reaction cyclo[C(C(C)(CH3))CCC(C)CHCH]* → CH3C(C)C(CC)CHCHCC* on Ru(0001) by rev-vdW-DF2 (remark: this method missed its lab check) → E$_{TS}$ − E$_{IS}$, with the adsorbed reactant as initial state 0.84 eV
gas-phase dissociative electron attachment e⁻ + GeH2MeCl → GeH2Me⁻ + Cl by CCSD(T)//ωB97X-D3(BJ) (remark: not checked against measurements) → 0 K thermochemical limit for the reaction 2.83 eV
reaction CCHCH$_{2}$CCCHCHC* + O* → CCHCHCCCH$_{2}$CC* + OH* on the Ir(211) surface by RPBE//rev-vdW-DF2 (remark: not checked against measurements) → reaction energy E$_{rxn}$, non-interacting separate adsorbates -0.22 eV
uncharged aqueous species [ZrCl(OH)$_{3}$(H$_{2}$O)$_{2}$], distorted octahedral coordination, spin singlet by B3LYP-D4/C-PCM with no outer waters → Zr–Cl bond distance 2.560 Å, length of the shortest Zr–OH bond 1.985 Å, longest Zr–OH bond 2.004 Å, Zr–OH2 bond length 2.350 Å
adsorbate-free Rh (111) facet, surface Rh atom (bonded to 9 Rh, and to Cl of the adsorbate; level with the adsorbate-free surface's top heavy atom; one of 3 alike) beside intact adsorbed SiCl4, coverage = 1.01/nm2 by PBEsol ΔSCF on r2SCAN+rVV10 geometries (remark: its lab check passed, but had no case like this; at best metastable, as a reacted form is lower) → Rh 3d5/2 core-level binding energy (CLBE, Fermi-level reference, aligned to one measured peak) 306.79 eV, Rh 3d5/2 binding energy shift relative to the substrate peak -0.43 eV
Hf at the Σ3 (112)[1-10] symmetric tilt grain boundary in bcc Mo, substituting on the most compressed Mo site, one solute atom per 0.73 nm² by DFT-r2SCAN (remark: this method missed its lab check) → solute segregation energy, referenced to a substitutional site in bulk Mo (negative values favour segregation) 0.14 eV
reaction of the SiO$_{2}$ model cluster SiF$_{3}$-OSi(OH)$_{3}$ with two molecules of HF in water that breaks the Si–O bond, 3 extra explicit H2O, [preassociated etchant] = 1 M, associative mechanism by PBE0-D3(BJ)/SMD//B3LYP-D4 (remark: this method missed its lab check) → free energy of adduct intermediate IM3 with respect to the isolated reactants at 25 °C -0.1 kJ/mol, ΔG(isolated reactants → Si–O cleavage TS4) at 25 °C 7.3 kJ/mol, relative Gibbs energy of the post-reaction complex (25 °C, separated reactants as zero) -9.6 kJ/mol
two-atom system of uncharged Se and Os in free space, different orbitals for different spins, lowest state found by scalar-relativistic r2SCAN → ⟨S²⟩ value at R = 0.8 Å 2.01, ⟨S²⟩ value at R = 0.9 Å 2.01, ⟨S²⟩ value at R = 1 Å 2.02, ⟨S²⟩ value at R = 1.1 Å 2.01, ⟨S²⟩ value at R = 1.2 Å 0.00, ⟨S²⟩ value at R = 1.3 Å 0.00
zinc-blende InP (space group F-43m), Hf on In's site, charge +1, no free-carrier scattering, 1e20 defects/cm³ by HSE06 (partly with r2SCAN force constants) + T-matrix and Boltzmann transport (remark: the same calculation in r2SCAN missed its lab check on dopants that give free carriers; the defect's scattering is probably a little low) → κ$_{lat}$ at 300 K with boundary scattering (L = 20 nm) 4.30 W m⁻¹ K⁻¹, κ$_{lat}$ at 300 K with boundary scattering (L = 100 nm) 10.2 W m⁻¹ K⁻¹, κ$_{lat}$ at 300 K with boundary scattering (L = 1000 nm) 20.5 W m⁻¹ K⁻¹
gallium zinc oxide (amorphous, 1 Ga per 2 Zn), Ga atom (neighbours O at 1.84, 1.85 and 1.89 Å; nearest metal Zn at 2.61 Å; 1.78 Å from the defect) with the most spin in its sphere at an O vacancy (charge +1; the missing O was bonded to 1 Ga and 2 Zn; nearest metals Zn at 1.6 Å, Ga at 1.8 Å, Zn at 2.4 Å, Ga at 3.2 Å and Zn at 3.4 Å) by DFT-r2SCAN (remark: a learned potential made the glass; this form is never the stable one in HSE06) → spin-up minus spin-down s-electron count in the atomic PAW sphere 0.069 electrons, l = 1 projected spin population in the atom's PAW augmentation sphere 0.090 electrons, d-orbital spin population in the atom's PAW sphere 0.011 electrons
gas-phase fragmentation reaction [CoBr(CO)$_{2}$]⁺ → [CO]⁺ + CoBr(CO) by ωB97M-V//ωB97X-D3(BJ) (remark: not checked against measurements) → 0 K dissociation energy 6.63 eV
aqueous cleavage of the B-O bond of B(OH)2-OSi(OH)3 (a cluster model of borosilicate glass) by H2O2 (keeping its O-O bond), microsolvated by 3 extra waters, 1 mol/L etchant, associative route by ωB97M-V/SMD//B3LYP-D4 (remark: this method missed its lab check) → overall free-energy barrier ΔG‡ (25 °C, largest climb from the reactants or any earlier minimum) 57.8 kJ/mol, log10 k (Eyring, per bond, k in s⁻¹, 25 °C, 1 M etchant) 2.7, Eyring log(k$_{2}$/M⁻¹ s⁻¹) per bond at 25 °C and infinite dilution 2.7
CH$_{2}$N(a) → HCN(a) + H(a) on the Si-terminated (111) face of TiSi$_{2}$, Strukturbericht C54 by harmonic transition-state theory on optB88-vdW//rev-vdW-DF2 (remark: the same calculation in rev-vdW-DF2 missed its lab check on barriers) → log10(k$_{f}$/s⁻¹) at 200 °C 8.6, log10(k$_{f}$/s⁻¹) at 300 °C 9.3, log10(k$_{f}$/s⁻¹) at 400 °C 9.9, common logarithm of the rate constant of the back reaction in s⁻¹ per site, at 300 °C and unit coverages 8.9
SiBr$_{2}$I$_{2}$* → SiBrI$_{2}$* + Br* on the Si-terminated (10$\bar{1}$1) surface of hexagonal MoSi$_{2}$ by optB88-vdW//rev-vdW-DF2 (remark: the same calculation in rev-vdW-DF2 missed its lab check; the surface itself rearranges) → E$_{TS}$ − E$_{IS}$, with the adsorbed reactant as initial state 0.45 eV, transition-state energy referenced to the vapour-phase reactant -0.36 eV
SnCl$_{4}$ adsorbed on the clean, buckled-dimer Si(100)-p(2×2) surface, molecular adsorption, coverage 0.85 nm⁻² by r2SCAN+rVV10 (remark: partly dissociated, with a bond stretched by over 18%; at best metastable, as a reacted form is lower in r2SCAN+rVV10) → shortest Cl_ads–Si_surf bond distance 2.16 Å, largest change in d(Sn–Cl) from the free to the adsorbed molecule 0.606 Å
gaseous MgI2, name: magnesium diiodide by ωB97M-V without VV10//ωB97X-D3(BJ) → total dipole moment 0.00 D
H$_{3}$O⁺-assisted Si–O bond cleavage by HF in the low-k organosilicate cluster model Si(CH$_{3}$)$_{2}$(OH)-OSiH$_{3}$ in aqueous solution, adduct-free direct pathway, 1 M etchant as a preformed complex, 3 added explicit waters by ωB97M-V/SMD//B3LYP-D4 (remark: this method missed its lab check) → gas-phase electronic term ΔE‡_gas of the Gibbs energy of activation at 25 °C 15.1 kJ/mol, continuum solvation contribution to the Gibbs energy of activation at 25 °C -0.7 kJ/mol, ZPE contribution to ΔG‡ at 25 °C 9.9 kJ/mol, finite-temperature enthalpy correction to the Gibbs free energy barrier (without ZPVE) at 25 °C -0.8 kJ/mol, entropic barrier −TΔS‡ at 25 °C 56.6 kJ/mol
beta-trisilicon tetranitride, chromium incorporated on the silicon sublattice, most favourable atomic arrangement for each defect charge by DFT-r2SCAN (remark: the supercell may bias an open shell's anisotropy; not checked against measurements) → change in formation energy per unit tensile biaxial strain in the (001) plane for charge state -2 with the Fermi level at the valence band maximum -252 meV/%, dE_f/dε for uniaxial stress ∥ [100] (ε > 0 in tension, q = -2, E$_{F}$ = E$_{VBM}$, min. over orientations) -104 meV/%, max. dE_f/dε over orientations (uniaxial stress ∥ [100], tensile ε > 0, q = -2, E$_{F}$ = E$_{VBM}$) -16 meV/%
gaseous Hf(NEtMe)2, name: bis(ethylmethylamido)hafnium by ωB97M-V without VV10//ωB97X-D3(BJ) → total dipole moment 1.20 D
amorphous SiO2 with 4.1 OH per nm², reaction O-[C5H13O2Si]* + MoOCl4 → O-MoCl4(O[C5H13O2Si])* at a full inhibitor layer of trimethoxy(propyl)silane (bound by Si(nPr)(OMe)3 + H* → SiC5H13O2* + CH4O; 2.8 per nm²), less one molecule per cell,, 1.45 nm² cell, gas at 10 Pa by transition-state theory on r2SCAN+rVV10 (remark: not checked against measurements; an unconfirmed saddle; one patch of a glass that a learned potential made; the product can fall back, so it assumes a further step that takes 1 s; the slab has a lower form; with estimated vibrations) → log10 of the net rate per site in s⁻¹ at 250 °C, for this reaction in the absence of competing ones -15.8, log10 of the net rate per site in s⁻¹ at 400 °C, for this reaction in the absence of competing ones -14.0, log10 of the net rate per site in s⁻¹ at 550 °C, for this reaction in the absence of competing ones -14.0
chlorinated α-Al2O3(0001), with 5.1 terminal Cl and 5.1 bridging OH per nm², etch step *AlCl + *OH + HCl(g) → *AlCl-Cl + H2O(g) (HCl turning OH into H2O), 1.37 nm² slab cell by RPBE//r2SCAN+rVV10 (remark: not checked against measurements) → pre-reaction adsorption energy, negative for a bound state 0.38 eV, net reaction energy including product desorption, relative to the separated reactants 1.16 eV
the gas-phase dissociative electron attachment e⁻ + BCl2(NHtBu) → BCl2⁻ + NHtBu by B2GP-PLYP-D3(BJ)//ωB97X-D3(BJ) (remark: not checked against measurements) → 0 K thermochemical limit for the reaction 4.32 eV
TiO$_{2}$ in its rutile form, (111) film at -2% biaxial strain, space group Cm, the ideal rutile cell's axes a ≤ b by DFT-PBEsol (remark: not checked against measurements; its symmetry isn't settled) → cell parameter a 4.527 Å, cell parameter along the b axis 4.527 Å, c 2.947 Å, cell volume per formula unit 30.18 Å3, maximum absolute deviation of the lattice angles α, β, γ from 90° 1.3 °
unsupported 8-cation-layer Hf$_{0.5}$Zr$_{0.5}$O$_{2}$ (112) slab cleaved from the tetragonal P42/nmc phase, bare slab biaxially strained by +1.5%, Hf and Zr on alternating cation planes, indices based on a 3.6 × 3.6 × 5.2 Å unit cell by r2SCAN+rVV10 (remark: not checked against measurements; it may have no barrier to the lower form; only metastable) → surface stress component parallel to the 5.14 Å lattice vector (positive = tensile) -5.95 N/m, in-plane surface stress normal to the 5.14 Å lattice vector (positive = tensile) 2.97 N/m, abs. shear surface stress (along the 5.14 Å cell axis) 0.02 N/m